Calculated properties

RPBE on rescaled r2SCAN geometries gives F trapped at a vacancy of Ta in Ta4N5 in I4/m (F next to 2 Ta and 3 N) (remark: not checked against measurements) a vacancy trapping energy of interstitial fluorine neglecting zero-point energy (positive when trapping is favorable) of 1.10 eV and a trapping energy of interstitial fluorine at the vacancy (positive if trapping is favourable, including r2SCAN zero-point energy) of 1.09 eV. r2SCAN+rVV10 on rescaled r2SCAN geometries gives the bound vacancy–fluorine pair in V in No. 229 (F coordinated by 5 V) (remark: not checked against measurements; run without spin, though r2SCAN would give the crystal moments) a vacancy trapping energy of interstitial fluorine neglecting zero-point energy (positive when trapping is favorable) of 1.31 eV and a trapping energy of interstitial fluorine at the vacancy (positive if trapping is favourable, including r2SCAN zero-point energy) of 1.32 eV. RPBE on rescaled r2SCAN geometries gives F trapped at a vacancy of C in W2C in P-31m (the lowest of the inequivalent C sites, F next to 6 W and 1 C) (remark: not checked against measurements; includes the vacancy's move to another kind of site) a vacancy trapping energy of interstitial fluorine neglecting zero-point energy (positive when trapping is favorable) of 0.08 eV and a trapping energy of interstitial fluorine at the vacancy (positive if trapping is favourable, including r2SCAN zero-point energy) of 0.06 eV.